Computed values

| compound | space group | case | functional | remark | formation enthalpy [eV] | lab value |
|---|---|---|---|---|---|---|
| monoclinic GaAl2N3 | #3 | neutral H interstitial (H_{i}), 24-atom cell, from the pure elements | DFT-LDA | doubtful: it includes the strain energy of another functional's geometry | 2.9 | - |
| trigonal ordered In0.25Al0.75N | #156 | neutral In vacancy (VIn), 32-atom cell, from the pure elements | PBE+D3(BJ) | doubtful: it includes the strain energy of another functional's geometry | 5.5 | - |
| ordered BiSbSe0.5Te2.5 | - | neutral Te-on-Bi antisite (TeBi) (next to 1 Se and 5 Te) in a sheet, 20-atom cell, from the pure elements | GGA-PBE | doubtful: it includes the strain energy of another functional's geometry | 1.1 | - |
| rhombohedral InCu3O2 | #166 | neutral O vacancy (VO), 24-atom cell, from the pure elements | r²SCAN | - | 2.4 | - |
| Cs2Mg2Br3I3 | P-6m2 | neutral Mg vacancy, 30-atom cell, from the pure elements | MACE-MPA-0 (machine-learned potential) | - | 4.1 | - |
| fcc platinum | - | neutral monovacancy (VPt), 27-atom cell, from the pure elements | GGA-PBEsol | - | 0.9 | Pt (fcc, Fm-3m): vacancy formation energy 1.5 eV |
| orthorhombic NbW2MoSe8 | #25 | neutral Se-on-W antisite (SeW) (site 2 of 2), 24-atom cell, from the pure elements | PBE+D3(BJ) | - | 4.7 | - |
| In2PAs | P-4m2 | neutral In interstitial, 32-atom cell, from the pure elements | PET-MAD-S 1.6 (machine-learned potential) | - | 2.6 | - |
| monoclinic Ge5Si | #8 | neutral Ge vacancy (VGe) (next to 3 Ge and 1 Si), 30-atom cell, Si-rich | PET-MAD-S 1.6 (machine-learned potential) | - | 2.9 | - |
| HfZrTi4N6 | P-1 | neutral Ti vacancy (site 1 of 2), 24-atom cell, from the pure elements | r2SCAN+D3(BJ)-ATM | doubtful: it includes the strain energy of another functional's geometry | 3.4 | - |
| trigonal ordered Hf0.5Zr0.5Se2 | #164 | neutral Se vacancy (VSe) (site 1 of 4), 36-atom cell, from the pure elements | DFT-LDA | doubtful: it includes the strain energy of another functional's geometry | 3.2 | - |
| rhombohedral BiAs (bismuth arsenide) | #160 | neutral Bi-on-As antisite (BiAs), 32-atom cell, As-rich | r²SCAN | - | 0.5 | - |
| D019 Ti3Sn | - | neutral Sn vacancy (VSn), 24-atom cell, Sn-rich | DFT-LDA | doubtful: it includes the strain energy of another functional's geometry | 4.3 | - |
| orthorhombic barium disilicide | - | neutral Si vacancy (VSi) (site 3 of 3), 24-atom cell, Ba-rich | MACE-MPA-0 (machine-learned potential) | - | 0.3 | - |
| hexagonal NbMoS2Se2 | #187 | neutral Nb-on-Mo antisite (NbMo), 24-atom cell, from the pure elements | MACE-MPA-0 (machine-learned potential) | doubtful: it includes the strain energy of another functional's geometry | -0.4 | - |
| monoclinic Cd6S3Se2Te | #8 | neutral S vacancy (VS) (site 1 of 3), 36-atom cell, from the pure elements | LAK | doubtful: it includes the strain energy of another functional's geometry | 2.3 | - |
| tetragonal ordered Al0.25In0.25Ga0.5P | #121 | neutral Ga-on-In antisite (GaIn), 32-atom cell, from the pure elements | PET-MAD-S 1.6 (machine-learned potential) | - | -0.3 | - |
| Ti3Co4Al5 | Pm | neutral Al vacancy (site 2 of 5), 24-atom cell, from the pure elements | r²SCAN | - | 1.9 | - |
| cubic Pd3Ga7 | #229 | neutral Ga-on-Pd antisite (GaPd), 40-atom cell, Ga-rich | GGA-PBEsol | - | 0.2 | - |
| trigonal ordered MoS0.25SeTe0.75 | #156 | neutral Se-on-S antisite (SeS), 48-atom cell, from the pure elements | PBE+D3(BJ) | - | 0.4 | - |
| Ga3AlN4 | P-43m | neutral Al-on-Ga antisite, 32-atom cell, from the pure elements | AM05 | doubtful: it includes the strain energy of another functional's geometry | -1.6 | - |
| rhombohedral Hf8C5 | #166 | neutral C vacancy (VC) (site 1 of 3), 26-atom cell, C-rich | r²SCAN | doubtful: it includes the strain energy of another functional's geometry | 3.5 | - |
| cubic ordered In0.75Ga0.25Sb | #215 | neutral Sb vacancy (VSb), 32-atom cell, from the pure elements | GGA-PBEsol | doubtful: it includes the strain energy of another functional's geometry | 2.5 | - |
| Cd4Se3S | P-43m | neutral S vacancy, 32-atom cell, from the pure elements | PET-OMat-S (machine-learned potential) | - | 2.6 | - |